DFT results

| compound | space group | method | incompressibility [GPa] |
|---|---|---|---|
| ZrHfSiGe | Pmmm | MACE-MPA-0 (machine-learned potential) | 137 |
| Ta₂CoSi₂ | P4/mbm | PET-OMat-S (machine-learned potential) | 205 |
| LiAgC2N2 | R-3m | DFT-PBEsol | 33 |
| MgLa₂Zn₃ | P4/mmm | SevenNet-0 (machine-learned potential) | 40 |
| Fe2CoGe | P4/mmm | rVV10 | 180 |
| Bi₄Ga₄Se₈TeS₃ | Pm | PET-MAD-S 1.6+D3(BJ) (machine-learned potential) | 33 |
| LiNbRuSi | F4̄3m | SG4 | 195 |
| Gd₃Sn₇ | Cmmm | MACE-MPA-0 (machine-learned potential) | 55 |
| Cs₂CdTiO₄ | I4̄ | MACE-MPA-0 (machine-learned potential) | 37 |
| Zn₅STe₄ | Imm2 | PET-OMat-S+D3(BJ) (machine-learned potential) | 53 |
| Cu2Te | C2/m | rVV10 | 40 |
| Au₂Ag₃ | Immm | PET-OMAD-S (machine-learned potential) | 131 |